Computed values

transition-state theory on r2SCAN+rVV10 (no better than guessing on published processes) predicts that the initial uptake of Si2Cl6 after the inhibitor (dimethylamino)trimethylsilane (100 Pa; a full layer wherever it stays) on bare W(110) surface versus an amorphous Si3N4 surface with 4.3 NH2 per nm² and 4.3 NH per nm² (precursor partial pressure 10 Pa) (remark: this method missed its lab check on sticking probabilities; first steps on ideal surfaces, not a film's selectivity; one patch of a glass that a learned potential made; the slab has a lower form; this approach missed its lab check on selectivity; uptake on W(110) is rough) has a log10 of the uptake rate ratio of W(110) to Si3N4 at 250 °C of -9.0, a log10 of the uptake rate ratio of W(110) to Si3N4 at 400 °C of -6.6 and a log10 of the uptake rate ratio of W(110) to Si3N4 at 550 °C of -5.1.